Within r2SCAN+rVV10, an inhibitor layer of HCOOH (bound by HCOOH + OH* → CHO2* + H2O) on amorphous SiO2 with 4.1 OH per nm² (1.45 nm² cell, 0.7 molecules per nm²) (remark: one patch of a glass that a learned potential made; the slab has a lower form) is found to have a mean length of the O-Si bonds to the surface of 1.67 Å, a mean Bader charge of a molecule's largest adsorbed fragment of -0.84 e and a change in the cell's dipole moment from the uninhibited surface (positive if its positive end points outward) of -0.11 e Å.